First-principles data

When LuFe₂CoC [P4/mmm, No. 123] (constrained to the ScFe₂CoC lattice) is calculated with PBEsol, the polycrystalline shear wave velocity is 3.573 km s⁻¹ and the ΘD (elastic) is 537.6 K. When Mg₂Hf₂Pt₄SbAs₃ [C2, No. 5] (biaxial ε∥ = -0.8%, (001) plane) is calculated with optPBE-vdW, the energy difference ΔE with respect to the unstrained lattice is 1.285 meV atom⁻¹ and the average in-plane stress (tensile positive) is -1.272 GPa. We ran PBEsol+DMFT on L10 PtCo [P4/mmm] (remark: not the ground state) and found that its maximum PM-phase persistent d-shell moment is 1.172 μB, its largest instantaneous d-electron local moment is 1.760 μB and its ratio of the quasiparticle effective mass to the band mass is 2.640. We ran HSE06 on Ru₂CoPt₄Ag [P4/mmm, No. 123] (remark: doubtful) and found that its volume is 15 Å3/atom. When Co₇Ag [P-6m2, No. 187] is calculated with BEEF-vdW (remark: doubtful: it includes the strain energy of another functional's geometry), the ΔEf is 0.2 eV atom⁻¹. We ran HSE06 on Mn₂GeSe₄ [I-42m, No. 121] (uniaxial strain ∥ [001]: -2.4%) and found that its magnetization M is 0.0 μB per atom. We ran rVV10 on C₅H₅ClIAs [P2₁/m, No. 11] (under 2 GPa pressure) and found that its volume is 14 Å3/atom. We ran MN12-L on mercurous fluoride [I4/mmm, No. 139] and found that its computed band gap is 1.5 eV. We ran GAM on CaAuO₂ [Cmmm, No. 65] and found that its ΔEf is -1.2 eV atom⁻¹. We ran PBEsol on Ni₈Sn₃ [C2/m, No. 12] and found that its mean distance d_avg of the 12 nearest atoms from the Ni site is 2.621 angstrom. When MgBeZn₂Te₄ [P3m1, No. 156] is calculated with PBEsol, the bulk modulus B is 48 GPa. We ran r2SCAN on Rb₂TeAt₆ [I4/m, No. 87] (remark: doubtful) and found that its reciprocal of the direction-averaged inverse hole effective mass is 0.639 m_e.